The reaction P=O + H2O → P(OH)-OH of one molecule with one P=O bond in borophosphosilicate glass (Si₂₈B₆P₄O₇₅, B:P:Si = 3:2:14) (at one 1.46 Å bond picked for a low product, with the attacked P bonded to 4 O, and the double bond's O to 1 P, before the molecule comes) was studied in r²SCAN+rVV10 (remark: the glass is a bond-switching model), where its partial charge of the attacked phosphorus from Bader analysis equals 3.76 e and its q_Bader(double-bond O) equals -1.47 e.
The reaction P-O + H2 → P-H + H-O of one molecule with one P-O bond in P-doped amorphous SiO2 (PSG) with eight Si atoms for every P atom (simulation cell Si₃₂P₄O₇₄) (at the top of the reaction barrier for one typical bond of 1.57 Å, first shell of 4 O around the attacked P and 1 P + 1 Si around the departing O, whose bond angle is 153°) was studied in r²SCAN+rVV10 (remark: the glass is a bond-switching model; the highest of 2 saddles; the H passes by way of another atom; a higher saddle may lie on the way), where its partial charge of the attacked phosphorus from Bader analysis equals 3.70 e, its Bader charge of the leaving oxygen equals -1.60 e, its Bader effective charge of the attacking H atom from the molecule equals -0.43 e and its Bader charge on the transferred H atom equals 0.44 e.